Crystal	Symmetry	System	Theory	Remark	Result
monoclinic ZrO2	P21/c	La on Zr's site next to Y on Zr's site, charge -1, spin 1/2, about C1 symmetry, nucleus: Zr with 7 O at 2.02 to 2.37 Å, 2.08 Å from the atom with the most spin	DFT-HSE06	this charge is never the stable one	⁹¹Zr quadrupole coupling constant CQ -45.9 MHz; quadrupolar asymmetry parameter ηQ 0.35; atomic spin population (Voronoi partitioning) -0.017 electrons; integrated s spin density inside the atomic PAW sphere -0.003 electrons; Nd↑ − Nd↓ in the atom's PAW sphere -0.014 electrons
HfZrO4	Pc	Sr on Hf's site next to Ti on Hf's site, polar orthorhombic phase, Hf and Zr in alternate (001) planes, charge -1, spin 1/2, about C1 symmetry, nucleus: Zr with 7 O at 2.02 to 2.30 Å, 3.97 Å from the atom with the most spin	DFT-HSE06	this charge is never the stable one	⁹¹Zr quadrupole coupling constant CQ 22.5 MHz; quadrupolar asymmetry parameter ηQ 0.49; atomic spin population (Voronoi partitioning) 0.009 electrons; integrated s spin density inside the atomic PAW sphere 0.003 electrons; PAW-sphere p spin population of the atom 0.003 electrons; Nd↑ − Nd↓ in the atom's PAW sphere 0.003 electrons